First-principles data

Within GGA-PBEsol, Mn3Fe3GaBi intermetallic (#187) is found to have a density of states within about 0.2 eV of the Fermi level of 0.876 states/eV per atom, a spin polarisation near the Fermi level of 14.11 % and a largest spin moment on one atom of 2.066 μB.
the strontium hafnium zirconium oxide Sr2HfZrO6 (#123) was studied in GGA-PBE, where its formation energy equals -3.3 eV/atom.
Cd4Al6O12S (#217) was studied in AM05, where its volume equals 15 Å³/atom.
Within GGA-PBEsol, cubic PbTiO3 (Pm-3m) is found to have a density of 8.332 g/cm³, a mean distance to the nearest neighbour of 2.124 Å, a lattice constant a of 3.923 Å and a mean distance from the Pb site to its 12 nearest neighbours of 2.774 Å. Experiment gives it a = 3.961 Å (cubic perovskite). Experiment gives PbTiO3 (P4mm) a density of 7.9 g/cm³ (single crystal).
FeCoB2 (P21/m) was studied in PET-OMat-S (machine-learned potential) (remark: without LO-TO splitting), where its highest zone-center phonon equals 728 cm-1.
Within GGA-PBEsol, CdZnAsCl (R3m) (at 0.5 GPa) is found to have a lattice constant a of 4.116 Å, a lattice constant c of 20.40 Å, a density of 4.796 g/cm³, a mean distance to the nearest neighbour of 2.491 Å, a shortest distance from As to its first shell of neighbours of 2.380 Å and a longest distance from As to its first shell of neighbours of 2.521 Å.
Within PBE+D3(BJ), WVS2Te2 (#156) (+3% (0001) biaxial strain) is found to have a density of states at the Fermi level of 0.376 states/eV per atom, a spin polarisation near the Fermi level of -67.25 %, a largest spin moment on one atom of 0.664 μB, an energy relative to the unstrained cell of 20.84 meV/atom and a mean in-plane stress, positive in tension of 5.412 GPa.
WC-type NbN (P-6m2) was studied in r²SCAN, where its density equals 8.173 g/cm³, its mean distance to the nearest neighbour equals 2.231 Å, its lattice constant a equals 2.953 Å, its lattice constant c equals 2.877 Å and its shortest distance from Nb to another atom equals 2.231 Å. Measurements on it find a = 2.95 Å (WC type, Nb-rich limit of homogeneity range). Measurements on NbN (phase not stated) find a density of 8.41 g/cm³ (X-ray).
Within HSE06@PBE, ideal β-cristobalite germania (#227) is found to have a theoretical smallest direct gap of 4.859 eV. When GeO2 (rutile, P42/mnm) is measured, the band gap is 4.68 eV.
Within r²SCAN, the lanthanum yttrium tantalum oxide LaYTa2O8 (#5) (under biaxial strain of +1.5% in the (001) plane, other dimensions fixed) is found to have an energy relative to the unstrained cell of 5.348 meV/atom and a mean in-plane stress, positive in tension of 4.199 GPa.
Within SevenNet-l3i5 (machine-learned potential), Hf4VCN4 (#160) is found to have an elastic constant C44 of 120.7 GPa, a Poisson's ratio (Hill average) of 0.313, a longitudinal speed of sound in a polycrystal of 5.686 km/s, a transverse speed of sound in a polycrystal of 2.969 km/s and an elastic Debye temperature of 440.2 K.
Within GGA-PBE, a sheet of MoZrTaSe6 (remark: doubtful) is found to have a spin polarisation near the Fermi level of -6.75 %.
Within RPBE, a freestanding sheet of VSnSe3S (biaxial in-plane strain ε = +0.8%) is found to have a magnetic moment of 0.1 μB/atom.
Within revPBE+D3(BJ), AlBN2 (#164) (at a pressure of 6 GPa) is found to have a volume of 10 Å³/atom.
cupric oxide (#131) was studied in r²SCAN, where its density of states within about 0.2 eV of the Fermi level equals 0.542 states/eV per atom and its mean Fermi velocity equals 3.043 10⁵ m/s.
CuPt-type InGaP2 (+3% (0001) biaxial strain) was studied in GW (G₀W₀@PBE), where its theoretical band gap equals 0.9 eV. Experimentally, unstrained InGaP2 (R3m) has a band gap of 1.8 eV (spontaneously ordered sample, approximate value).
Al2CS (R3m) (-1% biaxial strain in the (0001) plane) was studied in GGA-PBEsol, where its volume equals 15 Å³/atom.
the silver copper chloride AgCuCl2 (#156) (+2.4% (0001) biaxial strain) was studied in AM05, where its lowest optical phonon at the zone centre (negative if imaginary) equals 20.16 cm⁻¹.
Within GGA-PBE, a sheet of InGaSe2 is found to have a mean in-plane Young's modulus of the sheet of 54.39 N/m.
Within optB88-vdW, TaSi2C3 (#44) is found to have a density of states within about 0.2 eV of the Fermi level of 0.216 states/eV per atom.
Within PBE+D4, a freestanding sheet of In3Ga3S2Se4 (remark: doubtful: it includes the strain energy of another functional's geometry) is found to have a formation energy of -0.5 eV/atom.
Ti3PdSi4 (Pm) (+2% biaxial strain in the (001) plane) was studied in PET-MAD-S 1.6 (machine-learned potential), where its volume equals 15 Å³/atom.
the gadolinium rhodium boride GdRh3B (#221) (-1.2% uniaxial deformation along [001]) was studied in GGA-PBE, where its density of states within about 0.2 eV of the Fermi level equals 0.680 states/eV per atom, its spin polarisation near the Fermi level equals 0.79 % and its largest spin moment on one atom equals 7.042 μB.
SrZrPd4Ga4 intermetallic (#99) (-3% (001) biaxial strain) was studied in GGA-PBE, where its volume equals 19 Å³/atom.